Formula & Case & Theory & Average effective coordination number of Ce & Mean Ce bond length [Å] & Average effective coordination number of Zr & Mean Zr bond length [Å] & Average effective coordination number of O & Mean O bond length [Å] \\
\hline
monoclinic (P21/c) ZrO2 with Ce on 6.25% of the cation sites & clamped to the polar phase's (001) plane at -2% biaxial strain, in its own lowest orientation, one quasi-random Zr30Ce2O64 cell & r2SCAN+rVV10 & 6.6 & 2.232 & 6.6 & 2.126 & 3.4 & 2.130 \\